| Formula | Space group | System | Method | Result |
|---|---|---|---|---|
| Cd<sub>2</sub>Hg<sub>2</sub>Cl<sub>3</sub>I<sub>5</sub> | Pmm2 | point defect Al<sub>Hg</sub> (next to 4 I), 1 in 4 | PBE+D3(BJ) | lattice constant a 4.322 Å; lattice constant b 4.542 Å; lattice constant c 21.62 Å; mean distance from the doped site to its 4 nearest neighbours 2.556 Å; change in volume per atom -0.050 % |
| HfTi3CN | Amm2 | neutral C-on-N antisite, 24-atom cell, from the pure elements | DFT (PBEsol) | formation energy 2.30 eV |